Calculated properties

## MoP2 [C2/m, #12]
DFT-PBEsol results
density of electronic states g(E) within roughly 0.2 eV on either side of the Fermi level: 0.243 states/eV per atom

## CuPt-ordered InGaP2 [R3m], Zn substituting for Ga, 25% Zn
DFT-PBE results
length of lattice vector a: 4.034 Å
c: 19.98 Å
mean dopant-site bond length (CN = 4): 2.406 Å
change in average atomic volume: -0.685 %

## GeSc2SeS3 [Imm2]
PET-OMAD-S (machine-learned potential) results
formation energy from the elements: -1.4 eV/atom

## C54-Si2Ti, (001) facet, 8.5 Å film
PW91 results
WF: 3.7 eV
lab value: Si2Ti (Fddd): work function = 3.95 eV

## B6As [R-3m], neutral B-on-As antisite, 28-atom cell, As-rich
r²SCAN+D3(BJ) results
remark: doubtful: it includes the strain energy of another functional's geometry
formation energy: 4.6 eV

## GeHfO4 [Cmmm, #65]
DFT (LDA) results
length of lattice vector a: 6.454 Å
cell length b: 6.576 Å
c: 3.023 Å

## A15 SiV3, Mo_V, 1 in 24
DFT-PBEsol results
density of electronic states g(E) within roughly 0.4 eV on either side of the Fermi level: 1.214 states/eV per atom

## BiLi7O6 [R3, #146], Cl_O (5-fold site), 1 in 12
DFT-PBEsol results
net magnetic moment of the simulation cell (spin only): 0.983 μB
maximum local spin moment: 0.155 μB